Crystal; Symmetry; System; Method; Ionization energy [eV]
LiBeSb; P63mc; (11-20) surface, ending in LiBeSb over LiBeSb, from the bulk band edges; HSE06; 3.99